compound, symmetry, case, method, remark, result
TiSi, "Pnma, No. 62", "argon in an interstitial position (Arᵢ), in equilibrium with argon at 1 bar, assuming no compound precipitates", r2SCAN, "not checked against measurements; the small cell strains the interstitial, raising its energy", log10 of the solubility in Ar atoms per host atom (100 °C) -147.4; log10 of the solubility in Ar atoms per host atom (400 °C) -85.0; log10 of the solubility in Ar atoms per host atom (800 °C) -56.0
ZrSiO4, I41/amd, "vacancy of O next to interstitial H, charge 0, spin 1/2, about Cs symmetry, nucleus: Si with 4 O at 1.63 Å, 3.62 Å from the atom with the most spin", HSE06, this charge is never the stable one, net spin on the atom (in its Voronoi cell) 0.007 electrons; net s spin on the atom (in its PAW sphere) 0.003 electrons; net p spin on the atom (in its PAW sphere) 0.001 electrons; net d spin on the atom (in its PAW sphere) 0.002 electrons
non-crystalline Ga-Zn oxide of metal composition Ga:Zn = 1:2, -, "O atom (neighbours Ga at 1.86 Å (which has 4 O), Ga at 1.88 Å (4 O), Zn at 2.02 Å (4 O); 3.78 Å from the defect) at an O vacancy (charge 0; the missing O was bonded to 1 Ga and 2 Zn; nearest metals Zn at 1.4 Å, Ga at 1.5 Å, Zn at 2.2 Å, Ga at 3.2 Å and Ga at 3.5 Å)", LAK with a full core hole on r²SCAN geometries, such values missed their lab check; a learned potential made the glass, shift of the onset of the O K-edge absorption (relative to the same atom without the defect) -0.10 eV; shift of the centroid of the O K-edge absorption (relative to the same atom without the defect) 0.09 eV
4H-SiC, P63mc, "Mo on Si's site, 4H polytype, charge -1, spin 3/2, on the quasi-cubic site of Si, about Cs symmetry, nucleus: Si with 4 C at 1.85 to 1.91 Å, 3.16 Å from the atom with the most spin, mean of 2 alike", r²SCAN on HSE06 geometries, the isotropic part lacks core polarization, isotropic ²⁹Si hyperfine coupling a -17.0 MHz; axial ²⁹Si hyperfine coupling b (A∥ = a + 2b) -0.78 MHz
bare β-Si3N4(0001), -, "reaction Ti(NMe2)4 → Ti(NMe2)3* + NMe2* (dissociative adsorption), in-plane supercell area of 1.50 nm²", r²SCAN+rVV10, this method missed its lab check on barriers; a lower path may exist; other bonds change too, reverse barrier 1.91 eV
bare (100)-oriented germanium surface with asymmetric dimers in a primitive (2×2) pattern, -, "O atom (in CH3O; bonded to C, and to Ge of the surface) of the adsorbed product of the step MeOH → OMe* + H* (MeOH dissociates at a bond to H), surface coverage 0.78 nm⁻²", PBEsol ΔSCF on r²SCAN+rVV10 geometries, the product may have lower forms, "core-level O 1s binding energy (from the vacuum level of the adsorbate-free surface, calibrated to one measured line) 535.87 eV"
bare Cu(100) surface, -, "ordered monolayer of the carboxylic acid C7H5F9O2 (R-COOH → RCOO* + ½ H2, R = 1H,1H,2H,2H-perfluorohexyl), areal density 2.63 nm⁻², 1-molecule supercell", optB88-vdW on rev-vdW-DF2 geometries, not checked against measurements, "reaction energy per molecule (from the uncoated surface and the gas, negative if favourable) -1.62 eV"
antipolar orthorhombic (Pbca) ZrO2 with N on 3.12% of the anion sites and compensating vacancies on 1.56% of the O sites, -, "clamped to the polar phase's (111) plane at 0% biaxial strain, in its own lowest orientation, Zr32O61N2 cell", r2SCAN, not checked against measurements, theoretical band gap (counting any defect levels) 3.67 eV
"P-doped silica glass (PSG, atomic P/Si = 1/8, Si₃₂P₄O₇₄ supercell)", -, "reaction Si-O + H2S → Si-SH + H-O of one molecule with one Si-O bond, one scissile bond of 1.62 Å selected for a low-lying transition state, with 4 O around the target Si and 2 Si around the leaving O, whose other bond is at 132° to it", PBE0-D3(BJ) on r²SCAN+rVV10 geometries, not checked against measurements; the glass is a bond-switching model, energy of the molecule beside the bond before it reacts (relative to the free gas and the empty glass) -0.22 eV
sublimation Ag4(C6H14PSSe)4(s) → Ag4(C6H14PSSe)4(g) (C6H14PSSe has SMILES CC(C)P(=S)([Se-])C(C)C), -, "molecular solid with P21/c symmetry, 4-formula-unit primitive cell, idealized ordered version of a disordered crystal", PBE0-D4//rev-vdW-DF2, the same calculation in rev-vdW-DF2 missed its lab check on differences between like compounds, static sublimation energy (no vibrations) 227.5 kJ/mol; sublimation enthalpy at 298 K (estimated as the static energy minus 2RT) 222.5 kJ/mol; D4 dispersion part of the static sublimation energy 264.1 kJ/mol
wurtzite GaN with Ca on 16.7% of the cation sites and Zr on 16.7% of the cation sites, -, "(0001) film at -2% biaxial strain, one quasi-random Ga32Ca8Zr8N48 cell", r²SCAN+rVV10, not checked against measurements, longitudinal sound speed along c at open circuit 6.99 km/s
"lone Cu adatom on the Bi-alloyed Ta(110) surface, with Bi in 25% of top-layer sites", -, -, RPBE, "the same calculation in r2SCAN+rVV10 missed its lab check on metal adatoms; the adatom is metastable, as it's lower once it enters or rearranges the surface; probably depends on the cell's size; the added element's arrangement is assumed", adsorption energy from the free atom (negative if bound) -2.985 eV
"Si(111) with a full layer of Cl, one on each top Si atom", -, "etch step (*Si)3SiCl + H(g) → (*Si)2SiHCl + *Si• (H• breaking the Si-Si back bond), surface area of 1.15 nm² per cell", HSE06-D3(BJ)//r²SCAN+rVV10 with a ωB97M-V cluster correction, not checked against measurements, adsorption energy before reaction (negative if bound) 0.02 eV; reaction energy (from the separated reactants to the product) -0.54 eV
(CH₃)₂NNH₂(a) → N(CH₃)₂(a) + NH₂(a) on Ru(0001) precovered with 2.0 × 10¹⁴ CH₂CHCHCH₂/cm², -, in-plane cell area 1.02 nm², optB88-vdW//rev-vdW-DF2, the same calculation in rev-vdW-DF2 missed its lab check on clean surfaces' barriers; any barrier to entering the layer is left out, energy of the transition state relative to the gas-phase reactant -1.08 eV
baddeleyite-type HfO₂, -, "tungsten-silicon pair (WHf–SiHf), spin-polarized, total moment 1 μB at charge state -1 and 2 μB at charge state -2, not the lowest-energy structure but a metastable one at charge state -2", HSE06, may be a broken-symmetry spin state, mass-weighted displacement ΔQ between the charge states (-1/-2) 1.88 amu^½ Å; largest displacement of an atom between the charge states (-1/-2) 0.13 Å
Ru substituting for Ni at the coincidence interface of NiAl(110) with Ta-terminated WC-type TaN(0001), -, "A = 1.51 nm² per solute, coincidence lattice of 13:20 surface meshes, azimuthal rotation 16.1°, TaN strained by 1.5% and -0.6%", r2SCAN, "this method missed its lab check; an idealized interface, with no sites tried inside the TaN; the host has moments that may be an artifact; the conductor would break within itself first", Rice-Wang change in the work of separation per solute atom (negative if embrittling) (solute on the TaN fracture surface) 0.90 eV; change in the work of separation per area (solute on the TaN fracture surface) 0.10 J/m²
clean (111) surface of bixbyite Y₂O₃, -, "reaction YCl3* + PMe3(g) → YCl3(PMe3)* at a top Y atom (originally bonded to 5 O), surface area of 1.94 nm² per cell", rev-vdW-DF2//r²SCAN+rVV10, not checked against measurements; a state may be metastable, reaction energy of the ligand's uptake -0.31 eV
alpha-Al₂O₃, -, "tellurium-for-oxygen substitution (TeO), total magnetic moment 0 μB for q = 0 and 1 μB for q = -1", DD-r²SCAN, one charge is never the lowest (negative U), transition level above valence band (0/-1) 9.07 eV; transition level below conduction band (0/-1) 1.08 eV
conversion of adsorbed RuCl₂(CO)₃ and adsorbed AlCl₂ into adsorbed RuCl(CO)₃ and adsorbed AlCl₃ on Al/Ru-terminated RuAl(110), -, -, rev-vdW-DF2, the saddle has no imaginary mode on a rigid slab, Ru-Cl distance in the transition state (breaking bond) 2.65 Å; Cl-Al distance in the transition state (forming bond) 2.86 Å; net Bader charge on the adsorbate in the transition state -1.77 e; zero-point correction to the forward barrier -0.01 eV
the transition state in the aqueous cleavage of the Sc-O bond of ScCl2(H2O)-OSc(OH)2(H2O) (a cluster model of Sc2O3) by OH⁻, -, "3 further explicit waters, etchant at 1 mol/L, hydrolysis; at this point: Sc-O breaks", ωB97M-V/SMD//B3LYP-D4, -, Sc-O Wiberg bond order (bond to the leaving group) 0.06; intrinsic atomic orbital charge on the central Sc 1.19 e; intrinsic atomic orbital charge on the leaving O -0.85 e
an O vacancy with added 2 F near the interface of SiO2 on GaN(1-100), -, 0.7 Å into the amorphous SiO2 from interface 1, TASK, one site in one model; shallow levels aren't counted, stable charge with the Fermi level at the VBM of GaN 1 e; stable charge with the Fermi level at the CBM of GaN 0.00 e
clean CoO(100) surface, -, "reaction Co(acnac)* + Hacnac(g) → Co(acnac)2* + H* (on O) (acnac = 4-iminopent-2-en-2-olate) at a top Co atom (originally bonded to 5 O), surface area of 1.42 nm² per cell", HSE06-D3(BJ)//r²SCAN+rVV10, not checked against measurements; another spin state is close in energy; its electronic state is in doubt, reaction energy of the ligand's uptake -1.60 eV
w-AlN, -, "vacancy-hafnium pair (VN–HfAl), charge 0, spin 1, about Cs symmetry, nucleus: N with 4 Al at 1.87 to 1.92 Å, 3.63 Å from the atom with the most spin, mean of 2 alike", r²SCAN on HSE06 geometries, in a test radical the isotropic part was over 25% off the all-electron value, isotropic ¹⁴N hyperfine coupling a 10.4 MHz; axial ¹⁴N hyperfine coupling b (A∥ = a + 2b) 1.31 MHz
regular N atom (as a self-trapping site) near the interface of SiO2 on Si3N4, -, "layer: amorphous Si₃N₄, distance from interface 2: 6.2 Å, bonded atoms: 3 Si", HSE06, one site in one model; the carrier is trapped on other atoms nearby, "net spin moment (charge state +1) 1 μB; largest Hirshfeld spin of one atom, on N (charge state +1) 0.59 μB"